According to r2SCAN, lithium incorporated on the magnesium sublattice in ScGaMgO₄ (R3m) (substitution level 1/4) has a lattice constant a of 3.307 Å, a lattice constant c of 24.96 Å, a mean distance from the doped site to its 4 nearest neighbours of 1.991 Å and a change in volume per atom of -0.224 %. At the SG4 level, a Ti₃TaMo₈(001) slab (Immm) (film thickness 14.3 Å) shows a work function of 4.1 eV. At the HSE06 level, the (110) surface of LaSc2Ni (P4/mmm) (9.2 Å film) shows a density of states within about 0.2 eV of the Fermi level of 0.762 states/eV per atom. According to PBE0, In₃AlGa₂As₃Sb₃ (P31m) has a volume of 29 Å³ per atom. According to PET-OMat-S+D3(BJ) (machine-learned potential), zinc incorporated on the gallium sublattice (site 1 of 5) in Ga₅AlP₃As₃ (P3m1) (substitution level 1/15) has a substitution energy of 0.6 eV. At the SevenNet-0 (machine-learned potential) level, Co₈MnAl₃Ga₄ (Pm-3m) shows a bulk modulus of 180 GPa. According to WC, a Pt₇Ag₂(0001) slab (P-31m) (film thickness 13.8 Å) has a density of states within about 0.2 eV of the Fermi level of 1.243 states/eV per atom. According to HSE06, W substituting for Nb in NbRu2Al (Fm-3m) (1 in 8) has a density of states within about 0.4 eV of the Fermi level of 0.147 states/eV per atom. According to rSCAN, neutral antisite cadmium on the tellurium sublattice (next to 6 Pb) in Pb₂CdSeTe₂ (P3m1) (24-site supercell, all Δμ = 0 relative to the elemental phases) (remark: doubtful: it includes the strain energy of another functional's geometry) has a formation energy of 2.4 eV. According to r2SCAN+D4, cadmium incorporated on the copper sublattice in delafossite LaCuO₂ (x_Cd = 25%) has a net spin moment of the cell of 1 μB and a largest spin moment on one atom of 0.143 μB. According to r2SCAN, bromine incorporated on the nitrogen sublattice (site 2 of 2) in 413 MAX phase Ti₄AlN₃ (x_Br = 16.7%) has a lattice constant a of 3.029 Å, a lattice constant c of 24.91 Å, a mean distance from the doped site to its 6 nearest neighbours of 2.786 Å and a change in volume per atom of 9.956 %. According to LDA, a Cd₂Zn₂S₃Se(11-20) slab (R3m) (film thickness 6.0 Å) has an electron affinity of 3.9 eV. At the LDA level, a 2D slab of InS (R-3m) (1 ML) shows an ionization energy of 6.5 eV. At the r2SCAN+D3(BJ) level, Ir₅ZnAl₄ (P4/mmm) shows a volume of 13 Å³ per atom. At the HSE12s level, a neutral native lanthanum interstitial in La₂Rh₂Au (P4/mbm) (30 atoms/cell) shows a density of states within about 0.4 eV of the Fermi level of 0.500 states/eV per atom. At the r2SCAN level, a W₄Mo₂C₃(010) slab (Cm) (film thickness 18.0 Å) shows a work function of 4.5 eV. At the PBEsol level, nitrogen incorporated on the oxygen sublattice in ScOF (Pnma) (substitution level 1/16) shows a net spin moment of the cell of 1 μB and a largest spin moment on one atom of 0.691 μB. According to r2SCAN, the (11-20) surface of LiO (P-6m2) (7.8 Å film) has an ionization energy of 4.1 eV. At the r2SCAN+D4 level, a 9R Li(0001) slab (R-3m) (film thickness 7.4 Å) shows a work function of 3.4 eV. As measured, Li (phase not stated) has a work function of 2.9 eV (polycrystal, not well substantiated, field emission). According to LDA, Ba₂CN₂BrI (P1) has a theoretical band gap of 3.6 eV. According to PBEsol, a beta-MoB(100) slab (Cmcm) (film thickness 9.4 Å) has a surface energy of 4.1 J/m². According to PBEsol, a ScBiSe₃(010) slab (P2₁/m) (film thickness 5.9 Å) has an electron affinity of 4.2 eV. According to rVV10, a sheet of Ga2TeS (P63mc) (2 layers) has a cleavage energy of 0.4 J/m². At the PBEsol level, Al6P5As (C222) shows a formation energy of -0.6 eV per atom. At the PBEsol level, a CeS₂(100) slab (P4/nmm) (film thickness 12.0 Å) shows an ionization energy of 6.3 eV. According to LDA (VWN), a MoPt(101) slab (P4/mmm) (film thickness 9.0 Å) (remark: doubtful: it includes the strain energy of another functional's geometry) has a surface energy of 2.6 J/m². According to optB86b-vdW, a 2D slab of AsP (P2₁/m) (1 ML) has an electron affinity of 4.2 eV. At the r2SCAN level, boron incorporated on the silicon sublattice in CdSiN₂ (I-42d) (substitution level 1/8) shows a net spin moment of the cell of 1 μB and a largest spin moment on one atom of 0.114 μB. At the r2SCAN level, neutral antisite scandium on the niobium sublattice in ScNbSi (I4/mmm) (30 atoms/cell) shows a density of states within about 0.4 eV of the Fermi level of 0.824 states/eV per atom. At the vdW-DF2 level, a neutral missing cobalt atom (site 4 of 7) in Co₁₃Ni₃ (Amm2) (32 atoms/cell) shows a density of states within about 0.4 eV of the Fermi level of 1.102 states/eV per atom, a spin polarisation near the Fermi level of -55.79 %, a net spin moment of the cell of 43.28 μB and a largest spin moment on one atom of 1.638 μB. At the MACE-MPA-0 (machine-learned potential) level, zinc incorporated on the indium sublattice in In₂GaP₂Sb (I-4m2) (substitution level 1/10) shows a substitution energy of -0.2 eV. According to HSE06+D3(BJ), indium incorporated on the tin sublattice (site 2 of 2) in ZrNbSn₂S₈ (Pm) (substitution level 1/8) has a density of states within about 0.4 eV of the Fermi level of 0.155 states/eV per atom.